With MACE-MPA-0 (machine-learned potential), we obtain for Ge5S2SeTe2 (I4mm, tetragonal) a formation energy of -0.1 eV/atom. With r2SCAN meta-GGA, we obtain for CaCH2O3Cl (C2/m) (-1.5% biaxial strain in the (001) plane) an energy relative to the unstrained cell of 2.915 meV/atom and a mean in-plane stress, positive in tension of -2.389 GPa.